## H12CrN4Cl2I (C2/m, monoclinic), neutral I-on-Cl antisite defect, 40-atom supercell
PBEsol results
theoretical widest band gap in the vicinity of the Fermi level: 2.029 eV
theoretical E_LUMO − E_HOMO: 2.029 eV

## Sn3GeO8 (Immm), Ga substituting for Sn (site 2 of 2), 1 in 6
LDA results
theoretical widest band gap in the vicinity of the Fermi level: 0.862 eV
theoretical E_LUMO − E_HOMO: 0.000 eV

## Ga5Al3As8 (P3m1)
HSE06@PBE results
theoretical widest band gap in the vicinity of the Fermi level: 1.180 eV
theoretical E_LUMO − E_HOMO: 1.180 eV

## HfGe2SiO8 (Cmmm), neutral O vacancy (next to 2 Ge and 1 Si), 24-atom cell
PBEsol results
theoretical widest band gap in the vicinity of the Fermi level: 1.245 eV
theoretical E_LUMO − E_HOMO: 1.245 eV

## hexagonal La2O3, P dopant on an O site (6-fold site), +1.5% biaxial strain in the (0001) plane, 1/18 doping
PBE+D3 results
theoretical widest band gap in the vicinity of the Fermi level: 2.288 eV
theoretical E_LUMO − E_HOMO: 0.000 eV
experimental value: undoped La2O3 (P-3m1): band gap 5.7 eV

## BiSb5Te9 (P1, triclinic), neutral Sb-on-Te antisite defect (site 9 of 9), 30-atom supercell
revPBE+D3(BJ) results
theoretical widest band gap in the vicinity of the Fermi level: 0.202 eV
theoretical E_LUMO − E_HOMO: 0.000 eV

## Al6InGeP6As2 (P1, triclinic), intermediate defect pair
PBE0 results
theoretical widest band gap in the vicinity of the Fermi level: 1.554 eV
theoretical E_LUMO − E_HOMO: 0.000 eV
maximum local spin moment: 0.000 Bohr magnetons

## Li3GaAl2O6 (C2/m, monoclinic), neutral Li-site vacancy (site 1 of 2), 36-atom supercell
PBE results
remark: doubtful: the moment doesn't fit the electron count, so bands are partly filled on this k-mesh
theoretical widest band gap in the vicinity of the Fermi level: 5.208 eV
theoretical E_LUMO − E_HOMO: 0.000 eV